mBJ gives orthorhombic Al2B2N3As [Pmm2, No. 25] (under an applied pressure of 4 GPa) (remark: doubtful) a hole mass (harmonic mean over directions) of 1.464 m_e.